{"formula": "Cl6 In1 Rb2 Tl1", "sg": "P21/c", "xc": "r2SCAN+rVV10", "V_zz(Rb) [×10²¹ V/m²]": -1.98, "Rb quadrupolar asymmetry parameter η_Q": 0.32, "abs(C_Q) for Rb [MHz]": 6.38, "maximum rubidium nuclear quadrupole resonance (NQR) frequency [MHz]": 3.24, "V_zz(Tl) [×10²¹ V/m²]": 3.04, "Tl quadrupolar asymmetry parameter η_Q": 0.29}
{"formula": "Br6 Fr1 I1", "sg": "C2/m", "xc": "HSE06", "theoretical min. direct gap [eV]": 1.85, "theoretical E_gap with SO coupling [eV]": 1.71, "theoretical E_g^dir (with SOC) [eV]": 1.71}